Calculated properties

WC run on CdCoO2 (R-3m, No. 166), on the lattice of CoNiO2 finished: density of states within about 0.2 eV of the Fermi energy = 0.985 states/eV per atom, Fermi-surface average of vF = 1.230 10⁵ m/s, near-EF spin polarization = -63.38 %, maximum site-projected spin moment = 2.389 μ_B
DFT (PBEsol) run on TlSbZr2O6 (Amm2, No. 38), on the lattice of TlSbTi2O6 (remark: doubtful) finished: hole conductivity effective mass (directional harmonic mean) = 0.656 m_0